Computed values

| Compound | Symmetry | System | Method | Remark | Result | expt. |
|---|---|---|---|---|---|---|
| WP | P-6m2 | B substituting for P, 1 in 18 | DFT (PBEsol) | - | energy of substitution 0.50 eV | - |
| ZnSiN2 | P3m1, No. 156 | neutral vacancy on the nitrogen sublattice (next to 1 Si), (0001) biaxial strain ε = -0.75% (indexed on the ordered crystal's axes), 36 atoms per cell | DFT (PBEsol) | - | net spin magnetic moment per cell 0.999 μ_B; largest on-site spin moment 0.145 μ_B | - |
| Ru | Fm-3m | (001) surface, 9.5 Å film | EAM (force field) | - | surface energy σ 2.87 J m⁻² | - |
| Mn3O4 | I41/amd, No. 141 | neutral oxygen self-interstitial, O-rich environment, 28 atoms per supercell | DFT (PBE) | not the ground state | formation energy E_f -0.09 eV | - |
| HfZrVN3 | P3m1, No. 156 | - | r2SCAN meta-GGA | doubtful: it includes the strain energy of another functional's geometry | E_form -1.61 eV atom⁻¹ | - |
| GeSi3O8 | C2, No. 5 | neutral oxygen self-interstitial, 24-atom simulation cell, with respect to the elemental phases | DFT (PBE) | - | formation energy E_f 1.86 eV | - |
| Lu | P63/mmc, No. 194 | (0001) slab, d_slab = 10.9 Å | PET-OMAD-S (machine-learned potential) | - | surface energy σ 1.20 J m⁻² | - |
| CuCr2Se4 | I41/amd, No. 141 | antimony incorporated on the copper sublattice, substituted fraction x = 1/4 | PET-OMat-S (machine-learned potential) | - | energy of substitution 0.96 eV | - |
| HfSSe | - | neutral vacancy on the sulfur sublattice in a sheet, 36-atom supercell | DFT (PBEsol) | - | computed widest DOS gap near the Fermi level EF 0.826 eV; computed gap between the highest occupied and lowest unoccupied levels 0.000 eV | - |
| HfZrTiGeO8 | I-4 | neutral Li interstitial, 24-atom cell, from the pure elements | r2SCAN meta-GGA | doubtful: it includes the strain energy of another functional's geometry | formation energy E_f 0.56 eV | - |
| TiNbCo4 | F-43m, No. 216 | tungsten incorporated on the niobium sublattice, substituted fraction x = 1/4 | WC | doubtful | net spin magnetic moment per cell 5.671 μ_B | - |
| Hf3Zr | Imm2, No. 44 | - | PET-OMAD-S (machine-learned potential) | - | compression modulus 95 GPa | - |
| Li11Mg | P-6m2, No. 187 | neutral vacancy on the lithium sublattice (site 3 of 6), 48-atom supercell | WC | - | density of states within about 0.4 eV of the Fermi energy 0.457 states/eV per atom | - |
| InGaZnO4 | R3m, No. 160 | (11-20) slab, d_slab = 8.3 Å | vdW-DF2 | doubtful: it includes the strain energy of another functional's geometry | surface energy σ 1.10 J m⁻² | - |
| Si5C3Ge2 | I-4m2 | N substituting for C (site 1 of 2), 6.67% N | PBE+D3(BJ) | - | density of states within about 0.4 eV of the Fermi energy 0.214 states/eV per atom | - |
| monoclinic InGaO3 | C2/m, No. 12 | (100) slab, d_slab = 12.7 Å | SevenNet-l3i5 (machine-learned potential) | - | surface energy σ 0.37 J m⁻² | - |
| AgHF2 | R-3m, No. 166 | cadmium incorporated on the silver sublattice, substituted fraction x = 1/8 | DFT (PBEsol) | - | energy of substitution -1.03 eV | - |
| BiSbTe3 | R3m, No. 160 | - | HSEsol | - | computed widest DOS gap near the Fermi level EF 0.405 eV; computed gap between the highest occupied and lowest unoccupied levels 0.405 eV | - |
| HfSi | P63/mmc | (11-20) surface, 9.3 Å film | PET-OMAD-S (machine-learned potential) | - | surface energy σ 1.78 J m⁻² | - |
| Ta2WMoSi8 | Cmm2 | (010) surface, 4.0 Å film | r2SCAN meta-GGA | - | mean nearest-neighbour distance 2.483 angstrom; slab thickness between the outermost nuclei 2.473 angstrom; closest atom–atom distance 2.433 angstrom | - |
| B2 TaW | - | (110) slab, d_slab = 4.6 Å | r2SCAN meta-GGA | - | density of states within about 0.2 eV of the Fermi energy 1.254 states/eV per atom | - |
| Ir3Al | Pm-3m, No. 221 | neutral iridium-on-aluminum antisite defect, 32-atom supercell | r2SCAN meta-GGA | - | mean outward displacement of first-shell atoms from the defect site -0.011 angstrom; largest atomic shift in the host crystal 0.011 angstrom | - |
| CsCl | Pm-3m | (110) surface, 16.8 Å film | DFT (PBE) | - | computed energy band gap 4.57 eV | bulk CsCl (Pm-3m): band gap 8.3 eV |
| PtPdSi2 | Pmn21, No. 31 | (100) slab, d_slab = 7.1 Å | DFT-LDA | - | density of states within about 0.2 eV of the Fermi energy 0.392 states/eV per atom | - |